Simulation summary

We ran r²SCAN on Sr2AlAsO6 (space group Fm-3m) and found that its lowest optical phonon at the zone centre (negative if imaginary) is 131.7 cm⁻¹, its mean electronic relative permittivity is 3.790, its long-wavelength refractive index (mean over directions) is 1.947 and its birefringence (extraordinary less ordinary index) is 0.000.

We ran r²SCAN on Ir₄Bi₄Se₃S (space group R3, #146) and found that its lowest optical phonon at the zone centre (negative if imaginary) is 82.76 cm⁻¹.

When Te₂Se (space group P6₃mc, #186) (at p = 1.5 GPa) is calculated with LDA, the lowest optical phonon at the zone centre (negative if imaginary) is 38.50 cm⁻¹.

When ZnIn2SnP4 (space group I-42m) is calculated with PET-OMat-S (machine-learned potential), the lowest optical phonon at the zone centre (negative if imaginary) is 72.20 cm⁻¹, the mean lattice thermal conductivity at 300 K is 34.06 W/(m K), the lattice thermal conductivity across the c axis at 300 K is 34.14 W/(m K), the lattice thermal conductivity along the c axis at 300 K is 33.90 W/(m K) and the mean lattice thermal conductivity at 300 K with a single isotope of each element is 36.23 W/(m K).

We ran r²SCAN on CaAl₂Te₄ (space group P4/nbm, #125) (-1% biaxial strain parallel to (001)) and found that its lowest optical phonon at the zone centre (negative if imaginary) is 45.43 cm⁻¹, its mean electronic relative permittivity is 7.078 and its long-wavelength refractive index (mean over directions) is 2.660.

When Sn₂TaSe₄Te₂ (space group C2/m, #12) (+1% biaxial strain parallel to (001)) is calculated with r2SCAN+D3(BJ), the lowest optical phonon at the zone centre (negative if imaginary) is -54.94 cm⁻¹.

When AlInTeS5 (space group P1) (on the lattice of InGaTeS5) is calculated with r²SCAN, the lowest optical phonon at the zone centre (negative if imaginary) is 45.48 cm⁻¹.

We ran r²SCAN on ScAlN₂ (space group P4/mmm, #123) (ε_biax = +1.6% in the (001) plane, all other strains zero) and found that its lowest optical phonon at the zone centre (negative if imaginary) is -45.27 cm⁻¹.

We ran GGA-PBEsol on TaZnAl₂ (space group I-4m2, #119) and found that its lowest optical phonon at the zone centre (negative if imaginary) is 134.3 cm⁻¹, its resistivity from phonons at 300 K (in the basal plane) is 14.54 μΩ cm, its resistivity from phonons at 300 K (along c) is 12.95 μΩ cm, its electron-phonon coupling constant λ is 0.225 and its electrons' mean free path at 300 K is 11.96 nm.

When Cd₂Zn₄Se₄STe (space group P1, #1) is calculated with r²SCAN, the lowest optical phonon at the zone centre (negative if imaginary) is 45.36 cm⁻¹, the mean electronic relative permittivity is 6.429 and the long-wavelength refractive index (mean over directions) is 2.535.

When Mo₄Cr (space group I4/m, #87) is calculated with SevenNet-l3i5 (machine-learned potential), the lowest optical phonon at the zone centre (negative if imaginary) is 105.2 cm⁻¹.

We ran HISS on AgTeF6 (space group Fm-3m) and found that its lowest optical phonon at the zone centre (negative if imaginary) is 35.01 cm⁻¹.

We ran GGA-PBEsol on Ag3TaSSe3 (space group R3m) (-1.5% biaxial strain in the (0001) plane) and found that its lowest optical phonon at the zone centre (negative if imaginary) is 40.97 cm⁻¹, its mean electronic relative permittivity is 5.678, its long-wavelength refractive index (mean over directions) is 2.383 and its birefringence (extraordinary less ordinary index) is 0.059.

We ran HSE06 on BaPbCdO₂Br₂ (space group Cm, #8) and found that its lowest optical phonon at the zone centre (negative if imaginary) is 51.19 cm⁻¹.

We ran HSE06 on LaYCdZn (space group P4mm) and found that its lowest optical phonon at the zone centre (negative if imaginary) is 82.09 cm⁻¹.

When Sr₂TiAlO₆ (space group Fm-3m, #225) is calculated with GGA-PBEsol, the lowest optical phonon at the zone centre (negative if imaginary) is 141.0 cm⁻¹, the electron-phonon coupling constant λ is 0.155 and the electrons' mean free path at 300 K is 7.491 nm.